First-principles data

Q: What does DFT (r2SCAN) give for the (101) surface plane of intermetallic Ba5CaMg4 [P4/mmm] (12.6 Å film)?
A: The work function φ is 2.66 eV.

Task: estimate the DFT (PBEsol) result for a film, in (11-20) orientation, of intermetallic BaLa3 (about 11 Å thick).
Answer: work function φ 2.65 eV